First-principles data

Calculations on V5FeIr4 (space group P4/mmm) with r²SCAN yield an interband ε_2 at 0.5 eV of 76, an interband ε_2 at 0.75 eV of 55, an interband ε_2 at 1 eV of 32, an interband ε_2 at 1.25 eV of 30, an interband ε_2 at 1.5 eV of 31 and an interband ε_2 at 2 eV of 30. With r²SCAN, we obtain for ScTi5Ru6 (space group Immm) an interband ε_2 at 0.5 eV of 13, an interband ε_2 at 0.75 eV of 15, an interband ε_2 at 1 eV of 8.1, an interband ε_2 at 1.25 eV of 12, an interband ε_2 at 1.5 eV of 20 and an interband ε_2 at 2 eV of 38. Calculations on Sc2Au4Zn3 (space group C2/m) with r²SCAN yield an interband ε_2 at 3 eV of 10 and an interband ε_2 at 5 eV of 8.0. Calculations on Y4SiS3 (space group Pm-3m) with r²SCAN yield an interband ε_2 at 3 eV of 6.0 and an interband ε_2 at 5 eV of 5.4. Calculations on NbVCoPt (space group Pmmm) with r²SCAN yield an interband ε_2 at 3 eV of 23 and an interband ε_2 at 5 eV of 9.5. Calculations on Na3CuAs3 (space group C2/m) with r²SCAN yield an interband ε_2 at 3 eV of 9.3 and an interband ε_2 at 5 eV of 8.8. Calculations on HfZrNi2Pd2In2 (space group P-4m2) with r²SCAN yield an interband ε_2 at 0.5 eV of 47, an interband ε_2 at 0.75 eV of 48, an interband ε_2 at 1 eV of 34, an interband ε_2 at 1.25 eV of 18, an interband ε_2 at 1.5 eV of 12 and an interband ε_2 at 2 eV of 15. With r²SCAN, we obtain for Y2Zn2Al3 (space group Cmcm) an interband ε_2 at 3 eV of 15 and an interband ε_2 at 5 eV of 7.4. Calculations on Pt2Ag3Zn4 (space group C2/m) with r²SCAN yield an interband ε_2 at 3 eV of 6.6 and an interband ε_2 at 5 eV of 5.4. With r²SCAN, we obtain for CrAl3 (space group Pm-3m) an interband ε_2 at 3 eV of 15 and an interband ε_2 at 5 eV of 15. Calculations on RhIr2Cu (space group P4mm) with r²SCAN yield an interband ε_2 at 0.5 eV of 162, an interband ε_2 at 0.75 eV of 110, an interband ε_2 at 1 eV of 103, an interband ε_2 at 1.25 eV of 77, an interband ε_2 at 1.5 eV of 45 and an interband ε_2 at 2 eV of 33. With r²SCAN, we obtain for Y2Ni4CuAs3 (space group P-4m2) an interband ε_2 at 3 eV of 10 and an interband ε_2 at 5 eV of 8.2.